Calculated properties

Crystal	Functional	Remark	Formation energy relative to the atom in crystalline Si and a host with the same charge [eV]	Energy change in the hop [eV]	Migration barrier [eV]
B hopping along Si⁰-Si¹⁺-O at a Si(001)/SiO2 interface, model A (entry 27: Si-Si 2.35 Å, Si-O-Si 141°) with charge +1	HSE06	the structure didn't stay intact	2.08	-2.00	0.896